{"formula": "Li₂ZrWO₆", "sg": "R3, rhombohedral", "xc": "DFT-PBEsol", "hole mass (harmonic mean over directions) [m_e]": 2.220}
{"formula": "SiO₂", "sg": "Pna2₁, orthorhombic", "xc": "DFT-PBEsol", "remark": "doubtful", "hole mass (harmonic mean over directions) [m_e]": 2.500}